Calculated properties

HfO₂ (space group No. 29), F_O–N_O pair, charge -1, spin 1/2, on the O site with 3 Hf at a mean 2.10 Å and the O site with 4 Hf at a mean 2.18 Å, about C1 symmetry, nucleus: Hf with 7 O at 2.06 to 2.20 Å, 3.3 Å from the atom with the most spin by DD-PBE0 on HSE06 geometries (remark: hardly checked against measurements for such a metal; this charge is never the stable one; the electron may be partly the host's own; the orbital term is left out, and may be large; the isotropic part lacks core polarization) => isotropic ¹⁷⁷Hf hyperfine coupling a -9.85 MHz, axial ¹⁷⁷Hf hyperfine coupling b (A∥ = a + 2b) 2.31 MHz
α-cristobalite SiO2(101) with 4.9 single silanols per nm², Sb atom (in BrHOSb; bonded to O and Br, and to O of the surface) of the adsorbed product of the step O-SbBr2* + H2O → O-SbBr(OH)* + HBr (earlier: SbBr3 binds at O-H and loses Br as HBr), coverage 0.61 per nm² by HSE06 ΔSCF on r2SCAN+rVV10 geometries (remark: its lab check passed, but had no case like this; its calibration, in a metal, may not carry over; the product may have lower forms; less sure, as electrons probably drifted into a level that the hole pulls down) => core-level Sb 3d5/2 binding energy (from the vacuum level of the adsorbate-free surface, calibrated to one measured line) 537.19 eV